Simulation summary

SnSiGe2 (P1), neutral Ge vacancy (site 3 of 8), 32-atom cell / hybrid DFT (HSE06) / theoretical electronic gap between occupied and empty levels: 0.000 eV
Cd4HgSTe4 (#160), bromine dopant on a sulfur site, sublattice concentration 1/4 / optB88-vdW / theoretical electronic gap between occupied and empty levels: 0.000 eV
Cd3Hg4STe6 (#1) / SCAN+rVV10 / theoretical electronic gap between occupied and empty levels: 0.088 eV
zinc-blende HgSe (F-43m), Pt substituting for Hg, 1 in 16 / hybrid DFT (HSE06) (remark: doubtful: a hybrid seldom loses a moment, so this one has probably kept a false state from its start) / theoretical electronic gap between occupied and empty levels: 0.000 eV / total magnetization of the cell: 0.000 Bohr magnetons / max. atomic spin moment ms: 0.000 Bohr magnetons